Cu2CoSiO4 [Pmn21] by PBE+U -> formation enthalpy -1.66 eV atom⁻¹
SrCaFeTaO6 [F-43m] by PW91 (remark: doubtful: it includes the strain energy of another functional's geometry) -> formation enthalpy -2.56 eV atom⁻¹